First-principles data

Formula	Symmetry	System	Functional	Density of states within about 0.2 eV of the Fermi level [states/eV per atom]	Energy relative to the unstrained cell [meV/atom]	Mean in-plane stress, positive in tension [GPa]
ZrW2NbC4	#12	+1.6% (001) biaxial strain	DFT (r2SCAN)	0.269	12.01	10.51